Computed values

PBEsol predicts that AgTi (Pmma, No. 51) (biaxial ε∥ = -2.4%, (010) plane) has a calculated electronic band gap of 0.0 eV.
r2SCAN gives zinc-blende AlAs (F-43m) (+1.5% biaxial strain in the (110) plane) a lowest zone-center optical phonon frequency (negative if imaginary) of 344.4 cm⁻¹, an average κL at 300 K of 94.72 W/m·K and a mean phonon thermal conductivity κph at 300 K, excluding phonon-isotope scattering of 94.72 W/m·K. As measured, unstrained AlAs (sphalerite, F-43m) has a thermal conductivity of 84 W/(m K) (300 K).
PET-MAD-S 1.6 (machine-learned potential) gives CdMgSSe (P-4m2) an atomic volume of 26 Å3/atom.
r2SCAN predicts that Cd4STe5Zn2 (P3m1, No. 156) has a formation energy per atom of -0.5 eV atom⁻¹.
PBEsol gives AgInSn2 (P4/mmm, No. 123) (+6.75% shear deformation between [100] and [001]) (remark: without LO-TO splitting) an ω_max(Γ) of 119 cm⁻¹.
PET-OMAD-S (machine-learned potential) gives rocksalt InSe (Fm-3m, No. 225) (+1% [001] uniaxial strain) an atomic volume of 25 Å3/atom.
PET-OMat-S+D3(BJ) (machine-learned potential) gives CrNbO6Sr2 (C2/m, No. 12) (+3% axial strain along [010] at fixed cross-section) (remark: not the ground state) a strain-induced change in total energy of 9.460 meV per atom and a uniaxial stress (+ tensile, − compressive) of 7.873 GPa.
r2SCAN predicts that C4HgMgN4S4 (I-4, No. 82) has a static relative permittivity of 5.
HSE06 predicts that PtRb2S2 (Immm, No. 71) has a calculated minimum direct band gap of 3.026 eV.
PBEsol+DMFT predicts that Sr2NiP (Amm2) has a maximum long-time d-shell magnetic moment in the paramagnetic phase of 0.078 Bohr magnetons, a maximum instantaneous local moment of a d shell of 0.892 Bohr magnetons and a quasiparticle mass enhancement of 1.088.
LAK gives As4Be2GeSi (I-4, No. 82) a hole effective mass mh* harmonically averaged over directions of 0.228 m_e.
vdW-DF3-opt2 gives CsH2KS2 (Pm, No. 6) an electron effective mass of 0.38 m_e.
PBEsol gives Mo5Ta3 (Im-3m, No. 229) a bulk elastic modulus of 256 GPa.
r²SCAN+D3(BJ) predicts that HgSTe3Zn3 (Cm, No. 8) has an atomic volume of 27 Å3/atom.
PBEsol predicts that CuRuCo4Ni4 (P2/m) has a bulk elastic modulus of 236 GPa.
HSE03+SOC predicts that AuK5O2Se (P4/mmm, No. 123) has a lowest zone-center optical phonon frequency (negative if imaginary) of 58.29 cm⁻¹.